Calculated properties

LAK on r2SCAN geometries predicts that an O atom (bonded to 2 In and 2 Ga at 1.90 to 2.43 Å) in amorphous In-Ga-Zn oxide (In:Ga:Zn = 3:2:1) (defect-free, quenched sample 4) (remark: such values missed their lab check; a learned potential made the glass) has a ¹⁷O quadrupolar coupling constant C_Q of 3.45 MHz.
HSE06//r2SCAN+rVV10 predicts that the reaction O(surface) + 2 HF(g) → 2 F(surface) + H2O(g) on tetragonal SrTiO3(001) with a TiO2 top layer, originally bare, after O-to-F substitution of 0.8 O per nm² at 2 F per replaced O (in-plane supercell area: 1.21 nm2) (remark: not checked against measurements) has an avg. reaction energy, zero to current coverage of -2.46 eV.
DFT-r2SCAN gives polar o-HfO2 with 6.25% of the cations replaced by Nd and 1.56% of the O sites left vacant as compensation (lattice-matched to the polar phase's (001) plane under 0% biaxial strain, own minimum-energy orientation, cation disorder from a single Hf30Nd2O63 SQS) (remark: not checked against measurements) a relative energy (polar Pca2_1 film = 0) of 0.0 meV per formula unit.
LAK on r2SCAN geometries gives an O atom (bonded to 2 In, 1 Ga and 1 Zn at 1.83 to 2.33 Å) in InGaZnO4 (amorphous, quench rate = 3 K/ps) (sample 6, generated by quenching, no defect introduced) (remark: such values missed their lab check; a learned potential made the glass) a ¹⁷O quadrupolar coupling constant C_Q of -2.51 MHz.
r2SCAN+rVV10 predicts that polar orthorhombic (Pca21) ZrO2 with N on 3.12% of the anion sites and compensating vacancies on 1.56% of the O sites (clamped to the polar phase's (001) plane at 0% biaxial strain, in its own lowest orientation, Zr32O61N2 cell) (remark: not checked against measurements) has a relative energy (polar Pca2_1 film = 0) of 0.0 meV per formula unit.
ωB97X-D3(BJ) gives the transition state of the gas-phase protolysis Ru(Me-amd)2(CO)2 + H2O2 → Ru(Me-amd)(OOH)(CO)2 + HMe-amd (singlet path; HMe-amd: N,N'-dimethylacetamidine, Me-amd: N,N'-dimethylacetamidinate) a breaking Ru–N bond length of 2.08 Å, a Mayer bond index of the breaking Ru···N bond of 0.69, a breaking H–O bond length of 1.03 Å, a Mayer bond index of the breaking H···O bond of 0.84, a distance between the Ru and O atoms of the bond being made of 2.86 Å and a Mayer bond order of the developing ruthenium–oxygen bond of 0.12.
DFT-r2SCAN gives P on Si's site next to vanadium (V, which isn't a vacancy) on Si's site in 4H-SiC in P63mc (4H polytype, charge 0, C1 symmetry, local vibrational mode: the only one, mostly of atoms other than the defect's P, in a phonon gap) (remark: its lab check passed, but had no case like this) a Δν_harm (¹²C→¹³C, one C at 1.76 Å from defect P) of -18.0 1/cm.
r2SCAN ΔSCF predicts that an In atom (neighbours O at 2.05, 2.13, 2.22, 2.23, 2.28 and 2.44 Å; nearest metal In at 3.20 Å; 2.62 Å from the defect) at interstitial H (charge +1; as a hydroxyl; nearest metals Zn at 2.4 Å, In at 2.5 Å, Zn at 2.5 Å, In at 2.6 Å and Zn at 3.0 Å) in amorphous In-Zn oxide (In:Zn = 1:3) (remark: not checked against measurements; a learned potential made the glass; without the cell's charged background, about 0.2 eV higher per unit of positive charge) has an In 3d chemical shift in binding energy, referenced to the average of all In sites in the defect-free film of 0.36 eV.